Simulation summary

rev-vdW-DF2//r2SCAN+rVV10 predicts that the reaction P (second layer) + Si (top layer) → P (top layer) + Si (second layer) (direct exchange between the top two layers; the two bonded atoms swap places directly, with no adatom or vacancy to help) on clean Si(001)-2x1 (surface cell area 2.36 nm²) (remark: not checked against measurements; a bare dimer is flat rather than buckled in some state; a structure isn't fully relaxed; its electronic state is in doubt) has a reverse barrier of 1.69 eV.
r2SCAN+rVV10 predicts that the etch step (*O)2ZrF2 + HF(g) + H2O(g) → (*O)ZrF3···*OH + H2O(g) (HF adding across the Zr-O back bond, with H2O as the proton's relay; once the site has reacted with 1 HF; Zr in place of the reacting Si atom; the site also has a dative bond to *OH) on hydroxylated α-cristobalite SiO2(101) (4.9 OH/nm², single silanols) (1.63 nm² supercell) (remark: this method missed its lab check on barriers; the product is barely a minimum) has a reverse barrier (from the adsorbed products) of 0.03 eV.
hybrid DFT (HSE06) predicts that an O vacancy near the interface of amorphous SiO2 on amorphous InGaZnO4 (2.2 Å into the amorphous InGaZnO4 from interface 2, total charge +1, reaction: H in the O vacancy → the vacancy + H on a nearby anion) (remark: one path at one site in one model; the products have a lower arrangement; not checked against measurements) has a reverse barrier of 1.16 eV and a reaction energy (final less initial state) of 0.13 eV.
RPBE//r2SCAN+rVV10 predicts that the etch step *Hf + *OH + HF(g) + H2O(g) → *Hf-F + H2O(g) + H2O(g) (HF turning OH into H2O, with H2O as the proton's relay) on monoclinic HfO2(001) after amination, with 3.8 bridging NH2 and 3.8 bridging OH per nm² (surface unit cell of 1.06 nm²) (remark: not checked against measurements; a barrierless path may exist; other bonds change too; the surface is metastable, as it has a lower form) has a reverse barrier (from the adsorbed products) of 0.87 eV and an overall barrier (largest rise from any state to a later one, desorption included) of 0.40 eV.
hybrid DFT (HSE06) predicts that near-interface trivalent silicon (two Si back bonds, one O back bond), Al2O3 on Si(001) (0.6 Å into the Si from interface 1, the upper (001) face of Si against Al2O3, total charge 0, reaction: Si• + H2O → Si-OH + H) (remark: one path at one site in one model; the released atom ends up bonded, not free; an end point may not be fully relaxed; more than one step, with one saddle converged; not checked against measurements) has a reverse barrier of 0.75 eV.
r2SCAN+rVV10 gives the etch step (*Si)SiCl3 + Cl(g) → *Si• + SiCl4(g) (Cl• breaking the last Si-Si back bond; once the site has reacted with 2 Cl2) on Si(100) 2×1 with both atoms of every dimer bearing one Cl (surface unit cell of 1.18 nm²) (remark: this method missed its lab check on barriers; includes the strain of a crowded layer; its electronic state is in doubt; semilocal DFT tends to lower or remove radicals' barriers) a reverse barrier (from the adsorbed products) of 4.87 eV.
HISS predicts that near-interface trivalent silicon (two Si back bonds, one O back bond), SiO2 on Si(001) (1.2 Å into the Si from interface 1, total charge 0, reaction: Si-H + HF → Si-F + H2) (remark: one path at one site in one model; not checked against measurements) has a reverse barrier of 2.44 eV.
RPBE predicts that a Si dangling bond (backed by two N and one O) near the interface of Si2N2O on Si(001) (3.5 Å into the amorphous Si2N2O from interface 1, total charge 0, reaction: Si-H + HF → Si-F + H2) (remark: one path at one site in one model; the products have a lower arrangement; not checked against measurements) has a reverse barrier of 1.68 eV and a reaction energy (final less initial state) of -0.34 eV.
RPBE gives a regular Ga-O bond near the interface of amorphous Al2O3 on β-Ga2O3(-201) (1.8 Å into the β-Ga2O3 from interface 1, total charge 0, reaction: Ga-O + H2 → Ga-H + H-O) (remark: one path at one site in one model; an end point may not be fully relaxed; the products have a lower arrangement; not checked against measurements) a reverse barrier of 0.18 eV.
rev-vdW-DF2//r2SCAN+rVV10 predicts that the ligand transfer F* + SiCl4 → Cl* + SiFCl3, which hands Cl to the added Al atom (originally bonded to 5 F; already with 2 Cl in place of as many F) on α-AlF3(01-12) with one added AlF3 unit (1.92 nm² cell) (remark: r2SCAN+rVV10 missed its lab check on barriers; a higher saddle may lie on the way; other bonds change too; the barrier may be largely the molecule's release from another site) has a reverse barrier (from the adsorbed products) of 0.77 eV.
HISS gives oxygen vacancy near the a-Al2O3/a-InGaZnO4 interface (6.6 Å into the amorphous InGaZnO4 from interface 2, total charge +2, reaction: H in the O vacancy + H on a nearby anion → the vacancy + H2) (remark: one path at one site in one model; not checked against measurements) a reverse barrier of 0.96 eV.
rev-vdW-DF2//r2SCAN+rVV10 predicts that the reaction Ge2H6(g) → GeH3* + GeH3* (dissociative adsorption) at the two atoms of one dimer (bare Ge and bare Ge) on otherwise H-covered Si0.5Ge0.5(001)-2×1, strained to the lattice of Si (−2.0%) (2.36 nm² cell) (remark: r2SCAN+rVV10 missed its lab check on barriers; one random arrangement of the alloy; other bonds change too; the product isn't quite the equation's) has a reverse barrier of 1.12 eV.
ωB97M-V//r2SCAN+rVV10 with a CCSD(T) cluster correction gives the etch step (*N)2(*NH)Si(NH2) + HI(g) → (*N)2(*NH)SiI + NH3(g) (HI replacing NH2) on β-phase Si3N4(0001) with mixed surface termination, 6.0 NH2 plus 6.0 NH per nm² (surface unit cell of 1.50 nm²) (remark: r2SCAN+rVV10 missed its lab check on barriers; a higher saddle may lie on the way; the saddle covers only a later part of the step; the saddle covers only part of the step; the saddle may be that of another motion) a reverse barrier (from the adsorbed products) of 1.53 eV.
HISS gives an N dangling bond (backed by two Si) near the interface of Si3N4 on Si(001) (4.1 Å into the amorphous Si3N4 from interface 2, total charge 0, reaction: N• + H2 → N-H + H) (remark: one path at one site in one model; the H2 is bound to the site; the released atom ends up bonded, not free; a doubtful saddle; no saddle lies above both ends; a carrier stays in the bands, so the reacting atoms have another charge; not checked against measurements) a reverse barrier of 0.91 eV.
ωB97M-V//r2SCAN+rVV10 predicts that the etch step *GaCl + HCl(g) → *GaCl-Cl + H (on 1 N) (HCl splitting its H-Cl bond) on GaN(0001), with three Cl for every four top Ga atoms (at a site where one N atom starts bonded to Ga at 1.93, Ga at 1.94, Ga at 1.95, Ga at 1.98 Å, 1.05 nm² cell) (remark: not checked against measurements; a higher saddle may lie on the way; a lower path may exist; the polar slab has an unscreened field; the saddle covers only a later part of the step; the saddle covers only part of the step) has a reverse barrier of 1.13 eV.
hybrid DFT (HSE06) gives a Ga DB (As_2O back-bonded) near Al2O3/In0.5Ga0.5As(001) with cation termination (0.5 Å into the In0.5Ga0.5As from interface 2, the lower cation-terminated (001) face of In0.5Ga0.5As against Al2O3, total charge 0, reaction: Ga• + H2O → Ga-OH + H) (remark: one path at one site in one model; the released atom ends up bonded, not free; the products have a lower arrangement; not checked against measurements) a reverse barrier of 0.31 eV.
hybrid DFT (HSE06) predicts that an O vacancy near the HfO2/SiO2/Si0.75Ge0.25(001) interface (Si0.75Ge0.25 strained to Si) (2.6 Å into the amorphous SiO2 from interface 1, the upper (001) face of Si0.75Ge0.25 against SiO2, total charge 0, reaction: among the atoms of Si-Si + H2, a step that breaks H-H and forms Hf-O, Si-H and Si-H) (remark: one path at one site in one model; a more direct path may be much lower; not checked against measurements) has a reverse barrier of 3.95 eV.
RPBE//r2SCAN+rVV10 predicts that the ligand transfer O* + SF4 → O-SF3* + F*, which hands F to a top Cu atom (originally bonded to 1 O) on (111)-oriented Cu2O with a clean surface (surface unit cell of 1.24 nm²) (remark: not checked against measurements; a barrierless path may exist; its electronic state is in doubt; much of the barrier may be the way back from a partly reacted state; other bonds change too) has a reverse barrier of 2.02 eV.
rev-vdW-DF2//r2SCAN+rVV10 predicts that the etch step SF4(g) → F (on 2 Sr) + F (on 3 Sr and 1 Ti) + SF2 (on 2 O and 2 Sr) (SF4 breaking its S-F bond) on (001)-oriented tetragonal SrTiO3 with a clean SrO-terminated surface (surface unit cell of 1.21 nm²) (remark: not checked against measurements; the path starts from an adduct; the saddle covers only a later part of the step; the saddle covers only part of the step) has a reverse barrier of 1.93 eV.
ωB97M-V//r2SCAN+rVV10 predicts that the etch step (*Ge)GeF3 + HF(g) + NH3(g) → *GeH + GeF4(g) + NH3(g) (HF breaking the last Ge-Ge back bond, with NH3 as the proton's relay; once the site has reacted with 2 HF) on (110) surface of germanium with one H atop every top-layer Ge atom (surface unit cell of 1.36 nm²) (remark: r2SCAN+rVV10 missed its lab check on barriers; a higher saddle may lie on the way; a lower path may exist; the saddle covers only a later part of the step; the saddle covers only part of the step) has a reverse barrier (from the adsorbed products) of 0.78 eV.
hybrid DFT (HSE06) predicts that oxygen vacancy near the a-Al2O3/a-In3GaZn2O8 interface (0.4 Å into the amorphous Al2O3 from interface 2, total charge +1, reaction: H in the O vacancy → the vacancy + H on a nearby anion) (remark: one path at one site in one model; the products have a lower arrangement; not checked against measurements) has a reverse barrier of 0.55 eV and a reaction energy (final less initial state) of 1.10 eV.
DFT (r2SCAN) predicts that an O vacancy near the interface of amorphous Al2O3 on amorphous InGa3Zn2O8 (5.1 Å into the amorphous Al2O3 from interface 2, total charge +2, reaction: H in the O vacancy + H on a nearby anion → the vacancy + H2) (remark: one path at one site in one model; not checked against measurements) has a reverse barrier of 0.02 eV.
RPBE gives an N dangling bond (backed by three Ga) near the interface of Si3N4 on the polar faces of GaN (0.8 Å into the GaN from interface 2, the N face, (000-1), of GaN against Si3N4, total charge 0, reaction: N-H + H′2 → N-H′ + HH′) (remark: one path at one site in one model; an end point may not be fully relaxed; more than one step, with one saddle converged; not checked against measurements) a reverse barrier of 0.60 eV.
HSE06-D3(BJ)//r2SCAN+rVV10 gives the reaction O-GaMe2* + O → O-GaMe(CH2)* + OH (hydrogen abstraction by a radical; following O-H* + GaMe3 → O-GaMe2* + CH4; the grafted Ga is bonded to one O and one OH of the surface) on hydroxylated β-Ga2O3(010), with 5.8 terminal OH and 5.8 bridging OH per nm² (1.37 nm² cell) (remark: not checked against measurements; a spin crossing wasn't calculated; its electronic state is in doubt) a reverse barrier (from the adsorbed products) of 0.67 eV and an overall barrier (largest rise from any state to a later one, desorption included) of 0.48 eV.
RPBE//r2SCAN+rVV10 gives the etch step *NbOF + *F → NbOF2(g) (the Nb is an adatom, and takes F from the terrace) on Nb(110) with a terrace F coverage of 3.3 nm⁻² (surface unit cell of 1.23 nm²) (remark: not checked against measurements; a higher saddle may lie on the way; its electronic state is in doubt; the product is barely a minimum) a reverse barrier (from the adsorbed products) of 0.04 eV.
HISS gives a Ga dangling bond (backed by three N) near the interface of Al2SiO5 on GaN(0001) (0.9 Å into the GaN from interface 1, the Ga face, (0001), of GaN against Al2SiO5, total charge +1, reaction: Ga-H + H on an anion → bare Ga + H2) (remark: one path at one site in one model; not checked against measurements) a reverse barrier of 0.22 eV.
hybrid DFT (HSE06) gives oxygen vacancy near the a-HfO2/a-In2O3 interface (2.4 Å into the amorphous In2O3 from interface 1, total charge +2, reaction: H in the O vacancy + H on a nearby anion → the vacancy + H2) (remark: one path at one site in one model; an end point may not be fully relaxed; may include a change elsewhere in the stack; not checked against measurements) a reverse barrier of 0.26 eV.
HISS gives nitrogen vacancy near the Al2O3/GaN(0001) interface (6.2 Å into the GaN from interface 2, the N face, (000-1), of GaN against Al2O3, total charge +2, reaction: H in the N vacancy → the vacancy + H on a nearby anion) (remark: one path at one site in one model; the products have a lower arrangement; not checked against measurements) a reverse barrier of 1.08 eV and a reaction energy (final less initial state) of 1.49 eV.
rev-vdW-DF2//r2SCAN+rVV10 gives the etch step *TiF + *O + HF(g) + H2O(g) → *TiF-F + *O-H + H2O(g) (HF splitting its H-F bond over TiF and O, with H2O as the proton's relay) on fluorinated anatase TiO2(001), with 4.7 terminal F per nm² (surface unit cell of 1.28 nm²) (remark: not checked against measurements; a barrierless path may exist; a higher saddle may lie on the way; the saddle covers only a later part of the step; the saddle covers only part of the step) a reverse barrier (from the adsorbed products) of 0.35 eV.
r2SCAN+rVV10 gives oxygen vacancy near the a-HfO2/a-InGaZn4O7 interface (2.7 Å into the amorphous InGaZn4O7 from interface 1, total charge 0, reaction: the O vacancy + H2 → 2 H on its cations) (remark: one path at one site in one model; may include a change elsewhere in the stack; a lower spin state wasn't relaxed; not checked against measurements) a reverse barrier of 1.12 eV.
hybrid DFT (HSE06) gives a C3≡Si• dangling bond near the SiO2/4H-SiC polar-face interfaces, model 3 (0.6 Å into the 4H-SiC from interface 1, the Si face, (0001), of 4H-SiC against SiO2, total charge +1, reaction: Si-H + H on an anion → bare Si + H2) (remark: one path at one site in one model; this method missed its lab check) a reverse barrier of 0.45 eV.
r2SCAN+rVV10 predicts that a Si dangling bond back-bonded to three O atoms near the interface of SiO2 on Si0.75Ge0.25(001) strained to Si (3.6 Å into the amorphous SiO2 from interface 2, total charge 0, reaction: Si-Cl + H2O → Si-OH + HCl) (remark: one path at one site in one model; not checked against measurements) has a reverse barrier of 1.30 eV.